Simulation summary

Calculations on Zr2WS6 (space group #12) with LDA yield a mean density of states in a window of roughly ±0.2 eV centred on E_F of 0.496 states/eV per atom.
With PBEsol, we obtain for LaHg3Al (space group #107) (+1% equibiaxial strain in (001), other strain components zero) a mean density of states in a window of roughly ±0.2 eV centred on E_F of 0.428 states/eV per atom, a strain energy of 2.252 meV atom⁻¹ and an average in-plane normal stress (+ tensile, − compressive) of 1.504 GPa.
Calculations on Zr3RhCu2Al3 (space group #189) with HSE06 yield a mean density of states in a window of roughly ±0.2 eV centred on E_F of 0.508 states/eV per atom, a polycrystalline shear modulus in the Voigt-Reuss-Hill approximation of 68.38 GPa, an E_Hill of 175.7 GPa, a C11 of 213.6 GPa, a C12 of 90.29 GPa and a C13 of 107.7 GPa.
With PBEsol+SOC, we obtain for Mg3Er (space group Fm-3m) a mean density of states in a window of roughly ±0.2 eV centred on E_F of 2.032 states/eV per atom, a largest on-site spin moment of 2.289 Bohr magnetons and a largest orbital moment magnitude on any atom of 3.303 Bohr magnetons.
Calculations on Au3Ag2Sn (space group #155) with r²SCAN+SOC yield a mean density of states in a window of roughly ±0.2 eV centred on E_F of 0.238 states/eV per atom.
With r2SCAN, we obtain for InGa3TiSb5 (space group #160) a mean density of states in a window of roughly ±0.2 eV centred on E_F of 0.247 states/eV per atom, a spin polarization P close to the Fermi level of 91.51 % and a largest on-site spin moment of 0.969 Bohr magnetons.
Calculations on WRu (space group #51) with r2SCAN yield a mean density of states in a window of roughly ±0.2 eV centred on E_F of 1.004 states/eV per atom and an average v_F of 3.880 10⁵ m/s.
Calculations on SrZrPt2Zn2 (space group #164) with LDA yield a mean density of states in a window of roughly ±0.2 eV centred on E_F of 0.669 states/eV per atom.
With r²SCAN-L, we obtain for AgLa (space group #221) (in the MgLa lattice) a mean density of states in a window of roughly ±0.2 eV centred on E_F of 1.052 states/eV per atom and an average v_F of 4.289 10⁵ m/s.
With LDA, we obtain for Sc2SeS (space group #194) a mean density of states in a window of roughly ±0.2 eV centred on E_F of 0.345 states/eV per atom and a ΔE (vs. R3m phase) of -37.07 meV atom⁻¹.
With PBEsol, we obtain for V5Pd (space group Cmmm) (at 4.5 GPa) a mean density of states in a window of roughly ±0.2 eV centred on E_F of 0.873 states/eV per atom.
With PBEsol, we obtain for BaMg2Zn2 (space group #139) a mean density of states in a window of roughly ±0.2 eV centred on E_F of 0.767 states/eV per atom, a direction-averaged ω_p of 5.231 eV, a free-carrier plasma energy in the ab plane of 5.309 eV, an unscreened plasma frequency along c of 5.072 eV, a direction-averaged ρλ of 11.78 10⁻¹⁶ Ω m² and a basal-plane ρλ of 10.58 10⁻¹⁶ Ω m².